Computed values

When a substrate-free HfO2 film with a thickness of 6 cation layers, cut parallel to the (001) plane of the polar Pca21 crystal (polar c direction, ε_∥ = -1.5% (biaxial), each 25 Å² cell carrying 1 extra OH⁻ on its positive surface and 1 extra H⁺ on its negative surface) is calculated with r²SCAN+rVV10 (remark: not checked against measurements), the cation interlayer distance d_1,2, counted from the positive polar face is 2.458 Å, the cation interlayer distance d_2,3, counted from the positive polar face is 2.536 Å, the cation interlayer distance d_3,4, counted from the positive polar face is 2.535 Å, the cation interlayer distance d_4,5, counted from the positive polar face is 2.552 Å and the cation interlayer distance d_5,6, counted from the positive polar face is 2.523 Å.
When a freestanding (210)-oriented antipolar Pbca Hf0.5Zr0.5O2 thin film with a thickness of 12 cation layers (orientation given in the axes of a 10.0 × 5.2 × 5.1 Å cell, Hf planes alternating with Zr planes, both faces clean) is calculated with r²SCAN+rVV10 (remark: not checked against measurements), the out-of-plane distance between metal-ion layers 1 and 2, numbered from the termination with the higher vacuum level is 1.285 Å, the out-of-plane distance between metal-ion layers 2 and 3, numbered from the termination with the higher vacuum level is 2.230 Å, the out-of-plane distance between metal-ion layers 3 and 4, numbered from the termination with the higher vacuum level is 1.489 Å, the out-of-plane distance between metal-ion layers 4 and 5, numbered from the termination with the higher vacuum level is 2.093 Å, the out-of-plane distance between metal-ion layers 5 and 6, numbered from the termination with the higher vacuum level is 1.545 Å and the out-of-plane distance between metal-ion layers 6 and 7, numbered from the termination with the higher vacuum level is 2.073 Å.
We ran r²SCAN+rVV10 on an unsupported MgO(210) film (NaCl structure, Fm-3m, 26 cation layers) (uncovered surfaces) (remark: not checked against measurements) and found that its cation sublattice layer spacing L1–L2 (L1 at the surface, both faces averaged) is 0.956 Å, its cation sublattice layer spacing L2–L3 (L1 at the surface, both faces averaged) is 0.731 Å, its cation sublattice layer spacing L3–L4 (L1 at the surface, both faces averaged) is 1.083 Å, its cation sublattice layer spacing L4–L5 (L1 at the surface, both faces averaged) is 0.909 Å, its cation sublattice layer spacing L5–L6 (L1 at the surface, both faces averaged) is 0.929 Å and its cation sublattice layer spacing L6–L7 (L1 at the surface, both faces averaged) is 0.943 Å.
When a free-standing (11-20) film of 12 cation layers cut from wurtzite (P63mc) AlN (bare) is calculated with r²SCAN+rVV10 (remark: not checked against measurements), the cation sublattice layer spacing L1–L2 (L1 at the surface, both faces averaged) is 1.319 Å, the cation sublattice layer spacing L2–L3 (L1 at the surface, both faces averaged) is 1.611 Å, the cation sublattice layer spacing L3–L4 (L1 at the surface, both faces averaged) is 1.536 Å, the cation sublattice layer spacing L4–L5 (L1 at the surface, both faces averaged) is 1.557 Å, the cation sublattice layer spacing L5–L6 (L1 at the surface, both faces averaged) is 1.550 Å and the cation sublattice layer spacing L6–L7 (L1 at the surface, both faces averaged) is 1.553 Å.
We ran r²SCAN+rVV10 on a substrate-free ZrO2 film with a thickness of 5 cation layers, cut parallel to the (011) plane of the polar Pca21 crystal (polar c axis, bare surfaces) (remark: not checked against measurements; it may have no barrier to the lower form; only metastable) and found that its cation interlayer distance d_1,2, counted from the positive polar face is 1.392 Å, its cation interlayer distance d_2,3, counted from the positive polar face is 1.979 Å, its cation interlayer distance d_3,4, counted from the positive polar face is 1.884 Å and its cation interlayer distance d_4,5, counted from the positive polar face is 1.552 Å.
When free-standing TiO2 in the rutile structure (P42/mnm, (101) slab, thickness = 6 cation layers) (2×1 cell, with 1 × (O replaced by 2 F) on each face per 50 Å² cell) is calculated with r²SCAN+rVV10 (remark: not checked against measurements), the cation sublattice layer spacing L1–L2 (L1 at the surface, both faces averaged) is 2.399 Å, the cation sublattice layer spacing L2–L3 (L1 at the surface, both faces averaged) is 2.542 Å and the cation sublattice layer spacing L3–L4 (L1 at the surface, both faces averaged) is 2.441 Å.
When a free-standing (10-10) film of 12 cation layers cut from α (corundum, R-3c) Al2O3 (indexed on a 4.8 × 4.8 × 13.0 Å cell, in-plane lattice relaxed, with areas as cut, bare) is calculated with r²SCAN+rVV10 (remark: not checked against measurements), the cation sublattice layer spacing L1–L2 (L1 at the surface, both faces averaged) is 1.387 Å, the cation sublattice layer spacing L2–L3 (L1 at the surface, both faces averaged) is 1.474 Å, the cation sublattice layer spacing L3–L4 (L1 at the surface, both faces averaged) is 1.337 Å, the cation sublattice layer spacing L4–L5 (L1 at the surface, both faces averaged) is 1.410 Å, the cation sublattice layer spacing L5–L6 (L1 at the surface, both faces averaged) is 1.365 Å and the cation sublattice layer spacing L6–L7 (L1 at the surface, both faces averaged) is 1.390 Å.
When a wurtzite ZnO (11-20) slab model (space group P63mc, 10 cation layers, no substrate) (adsorbate density 2 H2O/29 Å² on each face) is calculated with r²SCAN+rVV10 (remark: not checked against measurements; sensitive to the arrangement of H), the out-of-plane distance between metal-ion layers 1 and 2, numbered from the termination with the higher vacuum level is 1.679 Å, the out-of-plane distance between metal-ion layers 2 and 3, numbered from the termination with the higher vacuum level is 1.595 Å, the out-of-plane distance between metal-ion layers 3 and 4, numbered from the termination with the higher vacuum level is 1.625 Å, the out-of-plane distance between metal-ion layers 4 and 5, numbered from the termination with the higher vacuum level is 1.610 Å, the out-of-plane distance between metal-ion layers 5 and 6, numbered from the termination with the higher vacuum level is 1.619 Å and the out-of-plane distance between metal-ion layers 6 and 7, numbered from the termination with the higher vacuum level is 1.609 Å.